DFT results

| compound | symmetry | system | functional | remark | E_f [eV] |
|---|---|---|---|---|---|
| Au4ScMg2Sr | R-3m | neutral strontium vacancy defect, supercell size: 32 atoms, reference: pure elements | DFT (r2SCAN) | - | 3.35 |
| InRu3Nb2 | P4/mmm | neutral indium vacancy defect, supercell size: 24 atoms, reference: pure elements | PET-OMAD-S (machine-learned potential) | - | 1.52 |
| CsO4Br | I41/amd | neutral bromine vacancy defect, supercell size: 24 atoms, reference: pure elements | hybrid DFT (HSE06) | - | 0.30 |
| Y2Cu2GeSn | P3m1 | neutral tin vacancy defect, supercell size: 24 atoms, reference: pure elements | DFT-PBEsol | - | 3.09 |
| Pd2PtY3Mg3 | P31m | neutral magnesium-on-palladium antisite, supercell size: 54 atoms, reference: pure elements | hybrid DFT (HSE06) | doubtful: it includes the strain energy of another functional's geometry | 2.71 |
| Y2In3Al3N8 | P-4 | neutral In-on-Al antisite (site 1 of 2), 32-atom cell, from the pure elements | DFT-PBEsol | - | 2.97 |
| GaBaGeH | P3m1 | neutral hydrogen vacancy defect, supercell size: 36 atoms, reference: pure elements | r²SCAN+rVV10+SOC | doubtful: it includes the strain energy of another functional's geometry | 0.69 |
| CuHg2GaTe4 | I-4 | neutral Te-on-Hg antisite (site 1 of 2), 32-atom cell, from the pure elements | DFT (r2SCAN) | doubtful | 1.68 |
| W3NbSSe7 | Pm | neutral selenium vacancy defect (site 2 of 7), supercell size: 24 atoms, reference: pure elements | rVV10 | - | 3.05 |
| KMg4Bi3 | P4/mmm | neutral Bi vacancy (4-fold site), 32-atom cell, from the pure elements | DFT (r2SCAN) | doubtful | 2.43 |
| Ni4PdMn | F-43m | neutral nickel-on-palladium antisite, supercell size: 24 atoms, reference: pure elements | MACE-MPA-0 (machine-learned potential) | - | 0.64 |
| Mg2NaKP2 | P4mm | neutral phosphorus vacancy defect (site 1 of 2), supercell size: 24 atoms, reference: pure elements | hybrid DFT (HSE06) | doubtful: it includes the strain energy of another functional's geometry | 3.64 |
| In6Ti5Hf | Immm | neutral indium vacancy defect (next to 2 Hf, 4 In and 6 Ti), supercell size: 36 atoms, reference: pure elements | r²SCAN+SOC | doubtful: it includes the strain energy of another functional's geometry | 2.42 |
| Ba2MgAu4Zn3 | P-4m2 | neutral Ba vacancy, 30-atom cell, from the pure elements | r²SCAN+D3(BJ) | - | 3.24 |
| TaMoCuAl8 | Cm | neutral Al vacancy (next to 8 Al, 1 Mo and 3 Ta), 33-atom cell, from the pure elements | DFT (LDA) | doubtful: it includes the strain energy of another functional's geometry | 2.46 |
| ZrNbO4 | C2/m | neutral Zr-on-Nb antisite, 36-atom cell, from the pure elements | DFT (r2SCAN) | - | -2.46 |